Calculated properties

A Si–Ti defect pair (Si$_{Hf}$–Ti$_{Hf}$) in hafnium oxide (HfO$_2$) (space group Pca2$_1$) (charge +1, spin 1/2, about C1 symmetry, nucleus: O with 1 Si at 1.86 Å and 2 Hf at 2.08 to 2.21 Å, 2.27 Å from the atom with the most spin) was studied in HSE06 hybrid DFT (remark: a lower, rearranged state exists; the electron may be partly the host's own), where its p-orbital spin population in the atom's PAW sphere equals 0.185 electrons.

Within HSE06 hybrid DFT, a S–Zr defect pair (S$_{O}$–Zr$_{Si}$) in low quartz (silica) (charge -1, spin 1/2, about C1 symmetry, nucleus: O with 2 Si at 1.61 to 1.62 Å, 3.49 Å from the atom with the most spin) is found to have a p-orbital spin population in the atom's PAW sphere of 0.003 electrons.

Ta on Zr's site next to Y on Zr's site in monoclinic ZrO2 (space group P21/c) (charge +1, spin 1/2, about C1 symmetry, nucleus: O with 3 Zr at 2.07 to 2.18 Å, 2.68 Å from the atom with the most spin) was studied in HSE06 hybrid DFT, where its p-orbital spin population in the atom's PAW sphere equals 0.054 electrons.

An Y–Zn defect pair (Y$_{Al}$–Zn$_{Al}$) in corundum (alumina) (charge +2, spin 3/2, about C1 symmetry, nucleus: O with 3 Al at 1.87 to 2.01 Å, 4.75 Å from the atom with the most spin) was studied in HSE06 hybrid DFT (remark: the ground state is unsure), where its p-orbital spin population in the atom's PAW sphere equals 0.563 electrons.

Within HSE06 hybrid DFT, Sc on Hf's site next to Si on Hf's site in HfZrO4 (space group Pc) (polar orthorhombic phase, Hf and Zr in alternate (001) planes, charge 0, spin 1/2, about C1 symmetry, nucleus: O with 1 Si at 1.76 Å, 1 Zr at 2.50 Å and 1 Sc at 2.80 Å, with the most spin) (remark: a lower, rearranged state exists) is found to have a p-orbital spin population in the atom's PAW sphere of 0.607 electrons.

Within HSE06 hybrid DFT, Hf on Ge's site next to N on O's site in α-quartz GeO2 (space group P3121) (charge +1, spin 1, about C1 symmetry, nucleus: O with 2 Ge at 1.74 Å, 3.04 Å from the atom with the most spin) is found to have a p-orbital spin population in the atom's PAW sphere of 0.008 electrons.

Within HSE06 hybrid DFT, Ga on Al's site next to S on N's site in wurtzite AlN (space group P63mc) (charge 0, spin 1/2, about Cs symmetry, nucleus: N with 4 Al at 1.86 to 1.90 Å, 3.21 Å from the atom with the most spin) is found to have a p-orbital spin population in the atom's PAW sphere of 0.020 electrons.

Within HSE06 hybrid DFT, a Fe–Li defect pair (Fe$_{Ga}$–Li$_{Ga}$) in wurtzite gallium nitride (charge -1, spin 3, about Cs symmetry, nucleus: N with 3 Ga at 1.94 to 1.95 Å, 3.31 Å from the atom with the most spin) (remark: a state with opposed spins is lower; not HSE06's ground state) is found to have a p-orbital spin population in the atom's PAW sphere of 0.520 electrons.